Calculated properties

HSE12s predicts that ZrU3S4Se4 (Pm) (remark: doubtful: it includes the strain energy of another functional's geometry) has an energy of mixing ΔE_mix (reference states: USSe and ZrSSe, both in space group Pnma) of 12.08 meV/atom.